We ran OFR2 on K2Li2SnTe4 (space group Fmm2) and found that its electron band mass is 0.45 m0.